Calculated properties

| Compound | Symmetry | Theory | Calculated band gap [eV] |
|---|---|---|---|
| RhTh2Br2 | No. 166 | r2SCAN+rVV10 | 0.00 |
| NiPd5Se | No. 123 | r2SCAN | 0.00 |
| TlSr2OsO6 | No. 1 | HSE06 | 0.93 |
| Ba2BiAlO6 | No. 166 | HSE06 | 2.35 |
| C20H30F6FeP | No. 12 | HSE06 | 3.26 |
| HfCr2 | Fd-3m | r2SCAN | 0.00 |
| La2Zn6Si3 | No. 189 | r2SCAN | 0.00 |
| Mg14NiAlO16 | Pmmm | HSE06 | 2.57 |
| CsTlCrCl6 | No. 149 | HSE06 | 1.00 |
| LiMg4Fe2H13 | P63/mmc | r2SCAN | 2.51 |
| Hf2TiCu4Si4 | Immm | HSE06 | 0.00 |
| MgZr6In | P4/mmm | r2SCAN | 0.00 |